Simulation summary

We ran r²SCAN ΔSCF on r²SCAN+rVV10 geometries on an F atom (bonded to Si of the surface; F-surface Si 1.59 Å) of reacted ClF3 (split into Cl (on Si) and 3 × F (on Si)) on Si0.5Ge0.5(100), with OH on each dimer's Si and H on its Ge, on alternate sides of the row (coverage 0.82 per nm²) (remark: one random arrangement of the alloy; other products may be lower) and found that its F 1s core ionization energy (relative to the vacuum level of the surface with no adsorbate, calibrated using one experimental peak) is 690.87 eV. We ran r²SCAN ΔSCF on r²SCAN+rVV10 geometries on an F atom (in ClF2; bonded to Cl; F-Cl 1.73 Å) of reacted ClF3 (split into ClF2 (on O) and F (on Ti)) on bare anatase TiO2(101) (coverage 0.86 per nm²) (remark: its lab check passed, but had no case like this; other products may be lower) and found that its F 1s core ionization energy (relative to the vacuum level of the surface with no adsorbate, calibrated using one experimental peak) is 689.83 eV. We ran HSE06 ΔSCF on r²SCAN+rVV10 geometries on an F atom (bonded to Xe) of intact adsorbed XeF2 on clean m-HfO₂(001) (0.95 nm⁻² coverage) (remark: its lab check passed, but had no case like this; the surface is metastable, as it has a lower form; at best metastable, as a reacted form is lower; less sure, as electrons probably drifted into a level that the hole pulls down) and found that its F 1s core ionization energy (relative to the vacuum level of the surface with no adsorbate, calibrated using one experimental peak) is 690.69 eV. We ran PBEsol ΔSCF on r²SCAN+rVV10 geometries on an F atom (bonded to 2 Ga of the surface) of reacted SF6 (split into F3S (with no bond to the surface) and 3 × F (on Ga)) on clean (110)-oriented GaAs surface (0.74 nm⁻² coverage) (remark: its lab check passed, but had no case like this; other products may be lower) and found that its F 1s core ionization energy (relative to the vacuum level of the surface with no adsorbate, calibrated using one experimental peak) is 689.47 eV. We ran HSE06 ΔSCF on r²SCAN+rVV10 geometries on an F atom (in a molecule with no bond to the surface; bonded to Cl; accepting 2 H bonds from O; one of 2 alike) of intact adsorbed ClF3 on hydroxylated α-Al2O3(0001), with 15.3 bridging OH per nm² (coverage 0.73 per nm²) (remark: its lab check passed, but had no case like this; less sure, as electrons probably drifted into a level that the hole pulls down) and found that its F 1s core ionization energy (relative to the vacuum level of the surface with no adsorbate, calibrated using one experimental peak) is 689.31 eV. When an added F atom (bonded to 2 Al at 1.85 to 2.01 Å with an angle of 152°; 4.9 Å into the amorphous Al2O3 from the interface) at an O vacancy with added 2 F (charge 0; 2.4 Å into the amorphous Al2O3 from the interface) in a stack of amorphous Al₂O₃/amorphous InGaZnO₄ heterostructure is calculated with HSE06 ΔSCF (remark: atoms' shifts narrowly missed their lab check; one small model of the interface), the core-level F 1s binding energy (on a scale that puts the mean O 1s line of the amorphous Al2O3 at 531 eV, calibrated to one measured line of each element) is 685.21 eV.